First-principles data

Calculations on a Hg_Si center in beta-trisilicon tetranitride (charge -3, spin 1/2, about Cs symmetry, nucleus: N with 3 Si at 1.72 to 1.77 Å, 3.09 Å from the atom with the most spin, mean of 2 alike) with PBEsol on HSE06 geometries (remark: this charge is never the stable one) yield an isotropic ¹⁴N hyperfine coupling a of 2.45 MHz, an axial ¹⁴N hyperfine coupling b (A∥ = a + 2b) of 0.83 MHz, a quadrupole coupling eQVzz/h of ¹⁴N of -2.16 MHz and a net spin on the atom (in its Voronoi cell) of 0.021 electrons.

With r2SCAN on HSE06 geometries, we obtain for S on N's site next to Zn on Al's site in wurtzite AlN (P63mc) (charge +1, spin 1/2, about Cs symmetry, nucleus: N with 4 Al at 1.89 to 1.90 Å, 2.91 Å from the atom with the most spin, mean of 2 alike) (remark: in a test radical the isotropic part was over 25% off the all-electron value) an isotropic ¹⁴N hyperfine coupling a of 3.62 MHz and an axial ¹⁴N hyperfine coupling b (A∥ = a + 2b) of 2.98 MHz.

Calculations on Ca on Ga's site next to Sc on Ga's site in wurtzite GaN (P63mc) (charge +1, spin 1, about Cs symmetry, nucleus: N with 3 Ga at 1.96 to 1.99 Å and 1 Ca at 2.25 Å, with the most spin, mean of 2 alike) with DD-PBE0 on HSE06 geometries yield an isotropic ¹⁴N hyperfine coupling a of 12.1 MHz, an axial ¹⁴N hyperfine coupling b (A∥ = a + 2b) of 16.6 MHz, a quadrupole coupling eQVzz/h of ¹⁴N of 3.47 MHz and a net spin on the atom (in its Voronoi cell) of 0.698 electrons.

Calculations on the (C_N + O_N) complex in hexagonal boron nitride (at the measured lattice, charge +1, spin 1/2, about Cs symmetry, nucleus: N with 3 B at 1.40 to 1.48 Å, 2.53 Å from the atom with the most spin) with HSE06 yield an isotropic ¹⁴N hyperfine coupling a of 1.53 MHz, an axial ¹⁴N hyperfine coupling b (A∥ = a + 2b) of 2.52 MHz, a quadrupole coupling eQVzz/h of ¹⁴N of -0.42 MHz, a field-gradient asymmetry η of 0.24, a net spin on the atom (in its Voronoi cell) of 0.046 electrons and a net s spin on the atom (in its PAW sphere) of 0.001 electrons.

With DD-PBE0 on HSE06 geometries, we obtain for the (Al_Si + N_O) complex in disilicon dinitride oxide (Si2N2O) (Cmc21, #36) (charge 0, spin 1, about C1 symmetry, nucleus: N with 1 Si at 1.75 Å and 1 Al at 1.88 Å, part of the defect and with the most spin) an isotropic ¹⁴N hyperfine coupling a of 21.1 MHz, an axial ¹⁴N hyperfine coupling b (A∥ = a + 2b) of -21.0 MHz, a quadrupole coupling eQVzz/h of ¹⁴N of -5.34 MHz and a net spin on the atom (in its Voronoi cell) of 1.713 electrons.

Calculations on the (N_O + N_O) complex in zirconium(IV) silicate (ZrSiO4) (I41/amd, #141) (charge -1, spin 1/2, about C1 symmetry, nucleus: N with 1 Si at 1.66 Å and 2 Zr at 2.04 to 2.19 Å, part of the defect, 2.76 Å from the atom with the most spin) with DD-PBE0 on HSE06 geometries (remark: this charge is never the stable one) yield an isotropic ¹⁴N hyperfine coupling a of 10.5 MHz, an axial ¹⁴N hyperfine coupling b (A∥ = a + 2b) of 6.46 MHz, a quadrupole coupling eQVzz/h of ¹⁴N of 0.99 MHz and a net spin on the atom (in its Voronoi cell) of 0.124 electrons.

With PBEsol on HSE06 geometries, we obtain for the (N_O + Zr_Hf) complex in hafnium(IV) oxide (HfO2) (Pca21, #29) (charge 0, spin 1/2, on the O site with 3 Hf at a mean 2.10 Å, about C1 symmetry, nucleus: N with 2 Hf at 2.10 to 2.18 Å and 1 Zr at 2.19 Å, part of the defect and with the most spin) (remark: the electron may be partly the host's own) an isotropic ¹⁴N hyperfine coupling a of 15.0 MHz, an axial ¹⁴N hyperfine coupling b (A∥ = a + 2b) of 33.2 MHz, a quadrupole coupling eQVzz/h of ¹⁴N of 5.63 MHz and a net spin on the atom (in its Voronoi cell) of 0.757 electrons.